α-cristobalite SiO2(101) with 4.9 single silanols per nm², Hf atom (in Cl3HHfLaO2; bonded to O and 3 Cl, and to O of the surface) of the adsorbed product of the step La-O-H* + HfCl4 → La-O-HfCl3* + HCl (earlier: LaCp3 binds at O-H and loses Cp as CpH, then H2O replaces the grafted group's Cp with OH, releasing CpH (twice)), coverage 0.61 per nm² by r2SCAN ΔSCF on r2SCAN+rVV10 geometries (remark: not checked against measurements; the product may have lower forms; less sure, as electrons probably drifted into a level that the hole pulls down; less sure for a transition metal in a compound) -> Hf 4f7/2 core-level shift with respect to Hf bound to 4 Cl atoms in gaseous HfCl4 -1.82 eV, Hf 4f7/2 BE shift due to final-state effects, referenced to Hf with 4 bonded Cl neighbors in HfCl4 vapor -0.59 eV
Cu (111), bare, reaction SiH2(NEt2)2 → C8H21N2Si* + H* (by C-H scission; SiH2(NEt2)2 = bis(diethylamino)silane), 1.48 nm² cell by optB88-vdW//r2SCAN+rVV10 (remark: r2SCAN+rVV10 missed its lab check on barriers) -> E_a from the adsorbed state 1.04 eV, E_TS relative to the separated reactants -0.16 eV
single adatom of Mo on Ta(110) with one quarter of its top-layer sites taken by Ir by r2SCAN+rVV10 (remark: not checked against measurements; the added element's arrangement is assumed) -> lowest-barrier direction's hop activation energy 1.557 eV, activation energy for adatom exchange with a surface atom 1.361 eV
reactant complex of the gas-phase oxidative addition Rh(Me-amd)(CO)2 + HCl → RhH(Me-amd)Cl(CO)2, singlet; Me-amd: N,N'-dimethylacetamidinate by ωB97M-V//ωB97X-D3(BJ) (remark: not checked against measurements) -> ΔH_298 with respect to the isolated reactants -27.0 kJ/mol
reduced-density amorphous InGaZnO4 (ρ = 5.24 g cm⁻³), O atom (bonded to 3 In; to 3 In and 1 Zn without the defect; 3.14 Å from the defect) at an O vacancy holding two H (charge +2; as one H on metal and a hydroxyl; the missing O was bonded to 2 Ga and 1 Zn; nearest metals Ga at 1.9 Å, Ga at 1.9 Å, Zn at 2.6 Å, In at 3.6 Å and Ga at 3.8 Å) by DFT-r2SCAN (remark: not checked against measurements; a learned potential made the glass; without the cell's charged background, about 0.2 eV higher per unit of positive charge; with the core hole its sign may differ) -> initial-state contribution to the O 1s binding energy shift from the average over O atoms in the defect-free film -0.57 eV, initial-state O 1s core-level binding energy shift relative to the same atom in the defect-free structure -0.38 eV
W2N (No. 141), chlorine atoms randomly occupying nitrogen lattice sites, 6.2 per 100 lattice sites, or 19% of the N sites by r2SCAN on PBEsol geometries (remark: the lattice partly rebuilt itself on relaxing; a cell changed shape, which a film might not allow; not fully relaxed) -> g(E_F), electronic density of states per atom at the Fermi level 0.46 states/(eV atom)
gas-phase dissociative ionization e⁻ + Zn(OH)(acac) → Zn(OH) + acac⁺ (rearranged) + 2 e⁻, acac: acetylacetonato by r2SCAN-D4//ωB97X-D3(BJ) (remark: not checked against measurements) -> thermochemical reaction threshold ΔE(0 K) 12.43 eV
diffusion of the pair of substitutional Al and a vacancy on Ti sites along the Σ13 (510)[001] symmetric tilt grain boundary in rock-salt TiN by RPBE (remark: not checked against measurements) -> migration barrier along [001] 3.11 eV, migration barrier along [1-50] 3.43 eV, lowest-direction migration energy relative to bulk -0.37 eV, migration barrier in the easiest direction minus the bulk's, plus the segregation energy -0.93 eV
a-GaZnO (Ga:Zn = 1:5), Zn atom (neighbours O at 1.95, 1.98 and 2.04 Å; H at 1.69 Å; nearest metal Zn at 2.74 Å; 1.69 Å from the defect) at interstitial H (charge 0; as H on metal; nearest metals Zn at 1.7 Å, Zn at 1.7 Å, Ga at 2.9 Å, Zn at 3.0 Å and Zn at 3.1 Å) by HSE06 on r2SCAN geometries (remark: a learned potential made the glass; the structure isn't a minimum in HSE06; this form is never the stable one in HSE06) -> s contribution to the local spin moment in the PAW sphere 0.003 electrons, p component of the local spin magnetization in the PAW sphere 0.028 electrons, net spin of d character in the atom's projector augmented-wave sphere 0.028 electrons
Rh (111), bare, reaction aniline → C6H6N* + H* (by C-H scission), 0.99 nm² cell by RPBE//r2SCAN+rVV10 (remark: r2SCAN+rVV10 missed its lab check on barriers; its electronic state is in doubt; r2SCAN+rVV10's magnetism here may be an artefact) -> E_a from the adsorbed state 1.29 eV, E_TS relative to the separated reactants 0.60 eV
gas-phase reaction SnH3(OtBu) → SnH3(OH) + Me2C=CH2 by ωB97M-V//PBE0-D3(BJ) (remark: not checked against measurements) -> heat of reaction at 298 K (ΔH, negative if exothermic) 59.8 kJ/mol, reaction free energy at 298 K and 1 bar 7 kJ/mol, reaction free energy at 500 K and 1 bar -30 kJ/mol, reaction free energy at 700 K and 1 bar -66 kJ/mol
α-Al2O3 (No. 167), O self-interstitial (O_i), charge -2, C2 symmetry, local vibrational mode: the 2nd highest of 2, mostly of atoms other than the defect's O by PBEsol at r2SCAN's lattice (remark: its lab check passed, but had no case like this) -> harmonic frequency calculated in the 80-atom host supercell with one k-point 926 cm⁻¹